Crystal, Space group, Functional, Mixing energy relative to GaAlSb2 and GaAlAs2 in the P-4m2 structure [meV atom⁻¹]
Ga2Al2Sb3As, "Fmm2, #42", PBE, 14.22